Computed values

transition-state theory on r2SCAN+rVV10 (no better than guessing on published processes) gives the initial uptake of tricarbonyl(1,3-cyclohexadiene)ruthenium with no inhibitor on bare Ru(0001) vs. methylated amorphous SiO2 standing in for SiOCH, σ(Si-CH3) = 2.8 nm⁻², σ(OH) = 1.4 nm⁻² (precursor supplied at 10 Pa) (remark: this method missed its lab check on sticking probabilities; first steps on ideal surfaces, not a film's selectivity; one patch of a glass that a learned potential made; the limits are for a further step that takes 1 s or no time; the slab may have a lower form; this approach missed its lab check on selectivity; uptake on Ru(0001) may be too high) a lower limit of log_10[R_uptake(Ru(0001))/R_uptake(SiOCH)] at 150 °C of 14.6, a lower limit of log_10[R_uptake(Ru(0001))/R_uptake(SiOCH)] at 250 °C of 13.1, a lower limit of log_10[R_uptake(Ru(0001))/R_uptake(SiOCH)] at 350 °C of 12.0, a log10(uptake rate on Ru(0001) / uptake rate on SiOCH) at 150 °C, upper limit of 15.6, a log10(uptake rate on Ru(0001) / uptake rate on SiOCH) at 250 °C, upper limit of 15.1 and a log10(uptake rate on Ru(0001) / uptake rate on SiOCH) at 350 °C, upper limit of 13.5.